DFT results

[HSE] AlGa5In4Cu10S20 (I-4): theoretical bandgap energy = 1.82 eV
[r2SCAN+U] CuPdO2 (P42/mmc): theoretical bandgap energy = 0.00 eV
[r²SCAN] BiSc2Te (P-6m2): theoretical bandgap energy = 0.00 eV
[HSE] KTl8YTe6 (I4/m): theoretical bandgap energy = 0.66 eV
[r²SCAN] Mn2Fe6H (Fm-3m): theoretical bandgap energy = 0.00 eV
[r²SCAN] Ni4Mn4SbAs3 (P-43m): theoretical bandgap energy = 0.00 eV
[r²SCAN] Si2BAs (I-42d): theoretical bandgap energy = 0.27 eV
[HSE] BaMn2P2 (I4/mmm): theoretical bandgap energy = 1.03 eV
[HSE] Cs2TeO3 (P-3m1): theoretical bandgap energy = 4.67 eV
[HSE] RuBiO4 (Fdd2): theoretical bandgap energy = 0.00 eV
[r²SCAN] AlBe2PN4 (Pmn21): theoretical bandgap energy = 5.75 eV
[HSE] ZrHPO4F2 (P2): theoretical bandgap energy = 6.24 eV